Computed values

substitutional Ti at a Si site of the coincidence interface joining Si-terminated NiSi2(111) to O-terminated alpha-quartz SiO2(0001), 1 solute per 0.88 nm², 7:4 surface unit cell match, twist angle 19.1°, SiO2 strain 2.4% and 2.4%; PBEsol (remark: not checked against measurements; an idealized interface, with no sites tried inside the SiO2; the partner has distorted); E_seg at the most stable segregation site, relative to a substitutional site in bulk NiSi2 (negative if bound): -0.40 eV